Task: estimate the DFT-PBEsol result for HfZr₄N₆ [Cmcm].
Answer: net moment 0.0 μB/atom

Q: What does r2SCAN+U give for Bi₃V₁₆O₃₂ [P1] (remark: the magnetic order is undecided)?
A: The net moment is 0.5 μB/atom.

Task: estimate the DFT (r2SCAN) result for sillenite Bi₁₂GaO₂₀.
Answer: net moment 0.0 μB/atom

Task: estimate the revTPSS result for CaPd₆Bi [P4/mmm].
Answer: net moment 0.0 μB/atom

Q: What does DFT (r2SCAN) give for spinel cadmium aluminum selenide?
A: The net moment is 0.0 μB/atom.

Task: estimate the DFT (r2SCAN) result for CaPt₄Si₂ [Pnma].
Answer: net moment 0.0 μB/atom

Q: What does DFT (r2SCAN) give for Ti₃Ru [Immm]?
A: The net moment is 0.0 μB/atom.

Task: estimate the r2SCAN+rVV10 result for Ba₈Br₁₅ [Pm].
Answer: net moment 0.0 μB/atom

Q: What does r2SCAN+rVV10 give for Ag2BeSiS4 [Pc]?
A: The net moment is 0.0 μB/atom.

Task: estimate the DFT (r2SCAN) result for CuGa₁₄AlO₂₄ [P1] (remark: the magnetic order is undecided).
Answer: net moment 0.1 μB/atom

Task: estimate the DFT (r2SCAN) result for mercury(II) sulfate (HgSO₄) [Pmn2₁].
Answer: net moment 0.0 μB/atom

Task: estimate the r2SCANh result for Li₂SrSnTe₄ [I-42m].
Answer: net moment 0.0 μB/atom

Q: What does DFT (r2SCAN) give for LuGaGe2 [P4/mmm]?
A: The net moment is 0.0 μB/atom.

Q: What does PBE0 give for Sr₂Hf₇O₁₆ [R-3]?
A: The net moment is 0.0 μB/atom.

Q: What does r2SCAN+rVV10 give for TeSe₂ [C2]?
A: The net moment is 0.0 μB/atom.

Q: What does DFT (r2SCAN) give for La₅ScIn₆ [Immm]?
A: The net moment is 0.0 μB/atom.